Computed values

NaSr2WO6 (P2_1/c, No. 14) / DFT-r2SCAN / calculated whole band gap of the insulating spin: 4.13 eV
RbOCN (rubidium cyanate) (Ima2, No. 46) / DFT-r2SCAN / distance to the next valence band: 0.07 eV
HfZr5Co6 (Immm, No. 71) / DFT-r2SCAN / mean Bader charge (Hf): 1.33 e / mean Bader charge (Zr): 1.36 e / mean Bader charge (Co): -1.36 e
Cs2InP (Amm2) / r2SCAN+rVV10 / nearest neighbours (In–P): 2.61 Å / nearest neighbours (Cs–P): 3.68 Å
La2Au3Ga4Al (P-4m2, No. 115) / DFT-r2SCAN / colour CIELAB (L*): 78 / colour CIELAB (a*): 2 / colour CIELAB (b*): 2 / colour CIELAB (C*): 3
PdPt3Sb8 (R-3, No. 148) / DFT-r2SCAN / nearest neighbours (Pt–Sb): 2.69 Å / nearest neighbours (Pd–Sb): 2.70 Å
NbSe2Cl2 (P-1, No. 2) / r2SCAN+rVV10 / hole density of states mass: 4.7 m_e / effective density of valence states at 300 K: 2.5e+20 per cm³ / distance to the next valence band: 0.80 eV
RbBBr4 (Cmcm, No. 63) / DFT-HSE06 / calculated band gap: 5.94 eV